gas-phase reaction Si(CH3)2(N(CH3)2)2 + Si(NH2)(OSiH3)3 → Si(CH3)2(NH2)(N(CH3)2) + Si(OSiH3)3(N(CH3)2), second reactant: a molecular model of an amino group on oxide; surface modeled: silicon oxynitride; ωB97M-V//ωB97X-D3(BJ) (remark: not checked against measurements; part of the path wasn't followed, so the barrier may be higher); enthalpy of the singlet transition state relative to the separated reactants at 298 K 89.3 kJ/mol
amorphous In-Ga-Zn oxide (In:Ga:Zn = 2:1:1), In atom (neighbours O at 2.08, 2.15, 2.18, 2.18, 2.22 and 2.30 Å; nearest metal Zn at 2.93 Å; 4.99 Å from the defect) at an O vacancy holding one H (charge 0; as H on metal; the missing O was bonded to 2 In and 1 Ga; nearest metals In at 1.7 Å, Ga at 2.0 Å, In at 2.2 Å, Zn at 3.8 Å and In at 3.9 Å); r²SCAN (remark: a learned potential made the glass; it may ionize in a larger cell; this form is never the stable one in HSE06); s-orbital spin population in the atom's PAW sphere 0.001 electrons; p-electron spin moment of the atom within its PAW sphere 0.000 electrons; d contribution to the atomic spin moment inside the PAW sphere 0.000 electrons
OH-terminated amorphous HfO₂ (6.7 OH nm⁻²), Cl atom (bonded to Si; accepting an H bond from O; one of 2 alike) of intact adsorbed Si2Cl6, surface coverage 0.84 nm⁻²; r2SCAN+rVV10 (remark: one small patch, and a learned potential made the glass; at best metastable, as a reacted form is lower); d_Cl-Si 2.29 angstrom; H···A distance as acceptor A in O–H···A 2.15 angstrom; vertical offset Δz from the highest non-H atom of the pre-adsorption surface 0.3 angstrom
Al-substituted cubic ZnS (F-43m) ([Al] = 4.0×10²⁰ cm⁻³, 1.56% of Zn sites), neutral dopants in a periodic supercell, undoped r2SCAN lattice parameters, without SOC; TASK on r2SCAN geometries (remark: not checked against measurements); EF − E_CBM 0.634 eV
amorphous oxide with a metal composition of In:Ga:Zn = 1:2:1, Ga atom (bonded to 5 O at 1.87 to 2.18 Å), quenched sample no. 5, free of defects; r²SCAN (remark: such values missed their lab check; a learned potential made the glass); gallium-71 quadrupolar coupling C_Q 8.9 MHz; quadrupolar asymmetry 0.31
[VO(C₂O₄)(H₂O)₃](aq), distorted octahedral, doublet, ligand bound by 2 carboxyl O; ligand, in any protonation state: oxalate; ωB97M-V/SMD//B3LYP-D4 with no outer waters; E(HOMO) -9.746 eV; E(LUMO) (may correspond to a diffuse state) 0.274 eV; continuum solvation free energy ΔG_solv -290.5 kJ/mol; magnitude of the dipole moment 24.88 D
gaseous Co(CO)3(NO), name: tricarbonyl(nitrosyl)cobalt; G0W0@ωB97X-D3(BJ)//ωB97X-D3(BJ) (remark: not checked against measurements; spin-contaminated); EB of occupied level 19 (numbered from the HOMO, degenerate levels grouped) 36.4 eV
amorphous oxide with a metal composition of In:Ga:Zn = 1:4:1, Ga atom (bonded to 4 O; 3.24 Å from the defect) at an O vacancy holding two H (charge +2; as one H on metal and a hydroxyl; the missing O was bonded to 3 Ga and 1 Zn; nearest metals Ga at 1.8 Å, Ga at 2.0 Å, Ga at 2.4 Å, Zn at 2.7 Å and Ga at 3.5 Å); HSE06 on r2SCAN geometries (remark: such values missed their lab check; a learned potential made the glass); gallium-71 quadrupolar coupling C_Q 9.4 MHz
atomic F on the Pd(111) surface, 1.7 F atoms/nm², most stable site; rev-vdW-DF2; largest shift in a host atom's position 0.05 angstrom; lattice distortion energy of the host 0.06 eV
amorphous oxide with a metal composition of In:Ga:Zn = 5:1:6, O atom (of a hydroxyl; neighbours In at 2.06 Å (which has 6 O), In at 2.42 Å (5 O); H at 0.983 Å; 0.98 Å from the defect) at interstitial H (charge +1; as a hydroxyl; nearest metals Ga at 2.4 Å, In at 2.6 Å, Zn at 2.9 Å, In at 3.1 Å and In at 3.2 Å); LAK on r2SCAN geometries (remark: such values missed their lab check; a learned potential made the glass; the sign means little, as η is near 1); C_Q(¹⁷O) -5.50 MHz; quadrupolar asymmetry 0.97
O vacancy with extra F near the Si(001)/SiO₂ interface, model 3, depth in a-SiO₂ = 1.8 Å, relative to interface 1; HSE06 (remark: one site in one model; its depth differs with its charge; this method missed its lab check); A_iso(29Si) of the atom with the highest spin population, q = 0 -391.0 MHz
reaction Cu(CH3CH(CH2)CH3)* → Cu(CH3C(CH2)CH3)* + H* on Al/Cu-terminated θ-CuAl2(101); optB88-vdW//rev-vdW-DF2 (remark: the same calculation in rev-vdW-DF2 missed its lab check; a bond is so stretched that an adsorbate may be little more than its pieces); Ea from the adsorbed reactant 0.86 eV